{"compound": "N(CH3)3 adsorbed on Al/Cu-terminated η2-CuAl(001) (axes b < c < a)", "method": "rev-vdW-DF2", "ΔZPE_ads [eV]": 0.07, "Bader charge on the adsorbate (net) [e]": -0.12, "adsorption-induced work function change at a coverage of one adsorbate per 1.23 nm² [eV]": -0.91, "highest-frequency harmonic mode of the adsorbate [cm^-1]": 3025}
{"compound": "pristine Cu(100)", "system": "band of the antisymmetric Si-C stretch of CH3 bonded to Si (mixed with the rock of CH3 bonded to Si; 2 modes per cell) at the reacting site after the step SiMe3(NMe2) → SiMe3* + NMe2*, 1.0 nm² cell", "method": "r2SCAN+rVV10", "remark": "such values missed their lab check in r2SCAN+rVV10; the product may have lower forms", "harmonic freq. (intensity-weighted avg.) [cm^-1]": 666}
{"compound": "alpha-aluminum(III) oxide", "space_group": "R-3c", "system": "pair made of gallium at the aluminum position and magnesium at the aluminum position, charge +2, spin 3/2, about C1 symmetry, nucleus: Al with 6 O at 1.83 to 2.00 Å, 2.0 Å from the atom with the most spin", "method": "HSE06", "remark": "the isotropic part lacks core polarization", "smallest-magnitude principal value of the ²⁷Al hyperfine tensor [MHz]": -13.2, "aluminum-27 A-tensor principal value ranked second by magnitude [MHz]": -13.2, "largest-magnitude principal component of A(²⁷Al) [MHz]": -13.3}
{"compound": "a single Mg adatom on Si(100)-(2×1), with one Cl on each dimer atom", "method": "r2SCAN+rVV10", "remark": "this method missed its lab check on barriers; the adatom is metastable, as it's lower once it enters or rearranges the surface; it may sink or react before it hops; may depend on the cell and k-mesh", "adatom migration barrier for hopping in the most favourable direction [eV]": 0.912}
{"compound": "H₂ on the Al-terminated (110) surface of Al₃Ta precovered with 2.9 I/nm²", "system": "1.4 nm² cell", "method": "RPBE//rev-vdW-DF2", "remark": "the same calculation in rev-vdW-DF2 missed its lab check on clean surfaces", "binding energy to the surface (negative if bound) [eV]": 0.03, "ΔE_ads relative to the clean surface (positive = weaker adsorption) [eV]": 0.01}
{"compound": "GaAs", "space_group": "F-43m", "system": "interstitial Li at the As core of the 90° Shockley partial, Burgers vector 1/6⟨112⟩, line along ⟨110⟩, glide plane (111), core structure: glide set, with the double-period reconstruction, one defect per 16.0 Å of line", "method": "HSE06 on r2SCAN geometries", "remark": "the same calculation in r2SCAN missed its lab check in Si; the core shifts or is rebuilt, so it depends on the defects' spacing; includes the potential of a charged line, which depends on the cell", "binding energy to the dislocation (positive = attractive) for a mid-gap Fermi level, charge state -3 at the core and +1 in the bulk [eV]": 0.28, "defect–dislocation interaction energy at defect charge q = +1, with attraction counted as positive [eV]": -0.09}
{"compound": "[Au(C₃H₄N₂)₂]+ (solvent: water)", "system": "linear, singlet, ligand bound by 2 ring N, protonated at ring N ×2; ligand, in any protonation state: pyrazole", "method": "ωB97M-V/SMD//B3LYP-D4 with no outer waters", "HOMO energy [eV]": -9.847, "E_LUMO (possibly a diffuse state) [eV]": 1.059, "continuum solvation energy [kJ mol⁻¹]": -205.4, "dipole moment (origin at the center of mass) [D]": 3.02}
{"compound": "aluminium nitride", "system": "iridium at the aluminum position, charge +1, spin 1/2, about C1 symmetry, nucleus: Al with 4 N at 1.88 to 1.92 Å, 3.23 Å from the atom with the most spin", "method": "r2SCAN on HSE06 geometries", "²⁷Al nuclear quadrupole coupling constant (NQCC) [MHz]": -2.19, "net unpaired spin inside the atomic Voronoi polyhedron [electrons]": 0.004}
{"compound": "Al(CH₃)₂ + RuCl₄ → Al(CH₃)₂Cl + RuCl₃ reaction with all species adsorbed on Al/Ru-terminated RuAl(110)", "method": "harmonic transition-state theory on RPBE//rev-vdW-DF2", "log10 of the forward reaction rate per site in s⁻¹ at unit coverages and 200 °C": 3.5, "log10 of the forward reaction rate per site in s⁻¹ at unit coverages and 300 °C": 5.1, "log10 of the forward reaction rate per site in s⁻¹ at unit coverages and 400 °C": 6.2, "log10(k_rev/s⁻¹) at 300 °C, per site at unit coverages": 8.7}
{"compound": "I/InP(110) with 8.2 I atoms nm⁻² adsorbed on the originally clean surface", "system": "reaction 1/2 I2(g) → I(surface), 1.47 nm² cell", "method": "r2SCAN+rVV10", "remark": "this method missed its lab check on metals; a rebuilt layer, which a real surface needn't reach", "mean reaction energy between zero coverage and this coverage [eV]": -1.23, "mean reaction energy between 5.4 nm⁻² and this coverage [eV]": -0.90}
{"compound": "gaseous AlCpCl", "system": "name: chloro(cyclopentadienyl)aluminium", "method": "G0W0@ωB97X-D3(BJ)//ωB97X-D3(BJ)", "remark": "not checked against measurements", "IE of occupied level 1, numbered from the top with degenerate levels merged [eV]": 7.3, "IE of occupied level 2, numbered from the top with degenerate levels merged [eV]": 9.5, "IE of occupied level 3, numbered from the top with degenerate levels merged [eV]": 9.8, "IE of occupied level 4, numbered from the top with degenerate levels merged [eV]": 11.4, "IE of occupied level 5, numbered from the top with degenerate levels merged [eV]": 12.6, "IE of occupied level 6, numbered from the top with degenerate levels merged [eV]": 13.0}
{"compound": "amorphous Ga-Zn oxide (Ga:Zn = 1:5)", "system": "Ga atom (neighbours O at 1.82, 1.84 and 1.85 Å; H at 1.64 Å; nearest metal Zn at 2.89 Å; 1.64 Å from the defect) at an O vacancy holding one H (charge +1; as H on metal; the missing O was bonded to 1 Ga and 3 Zn; nearest metals Ga at 1.7 Å, Zn at 2.0 Å, Zn at 2.3 Å, Zn at 2.4 Å and Zn at 3.4 Å)", "method": "HSE06 ΔSCF on r2SCAN geometries", "remark": "not checked against measurements; a learned potential made the glass; without the cell's charged background, about 0.2 eV higher per unit of positive charge", "EB(Ga 2p) − ⟨EB(Ga 2p, defect-free film)⟩ [eV]": 0.17}
{"compound": "amorphous indium gallium zinc oxide with an atomic ratio of In:Ga:Zn = 2:3:1", "system": "Ga atom (neighbours O at 1.93, 2.01, 2.05, 2.09 and 2.28 Å; H at 1.54 Å; nearest metal Ga at 3.02 Å; 1.54 Å from the defect) at interstitial H (charge -1; as H on metal; nearest metals Ga at 1.5 Å, Ga at 2.5 Å, Ga at 2.7 Å, In at 2.9 Å and In at 3.2 Å)", "method": "r2SCAN", "remark": "not checked against measurements; a learned potential made the glass; usually not the lowest form at this charge; without the cell's charged background, about 0.2 eV higher per unit of positive charge; with the core hole its sign may differ", "Ga 1s binding energy shift in the initial-state approximation, relative to the Ga mean in the pristine film [eV]": -0.63, "change in the atom's initial-state Ga 1s binding energy on introducing the defect [eV]": -0.60}
{"compound": "C-type scandium sesquioxide", "system": "interstitial nitrogen, in the growth that favours it most, with chemical potentials relative to the elements of -1.03 eV for N", "method": "r2SCAN with HSE06 band edges", "remark": "a lower state may be missing; not checked against measurements", "defect formation energy at the valence band maximum (q = +3) [eV]": 0.78, "defect formation energy at the valence band maximum (q = +2) [eV]": 1.57, "defect formation energy at the valence band maximum (q = +1) [eV]": 3.44, "defect formation energy at the valence band maximum (q = 0) [eV]": 5.42, "defect formation energy at the valence band maximum (q = -1) [eV]": 8.19, "defect formation energy at the valence band maximum (q = -2) [eV]": 12.03}
{"compound": "ZnO (wurtzite), Cd content 8.33% of cation sites", "system": "(0001) film at +3% biaxial strain, one quasi-random Zn44Cd4O48 cell, uniform polarization reversal through the layered hexagonal structure", "method": "r2SCAN+rVV10", "mean anion shift relative to the cation sublattice [angstrom]": 1.019, "effective charge per anion over the polarisation reversal path [e]": -2.09}
{"compound": "interstitial H near the interface of HfO2 on Si(001)", "system": "0.8 Å into the amorphous HfO2 from interface 2, the lower (001) face of Si against HfO2, bonded to 1 O at charge +1, bonded to 2 Hf at charge -1", "method": "HISS", "remark": "one site in one model; one charge is only metastable; its rebonding leaves an atom further out short of a bond; the same calculation in HSE06 missed its lab check", "ε(+1/0) − E_VBM, Si [eV]": 2.32}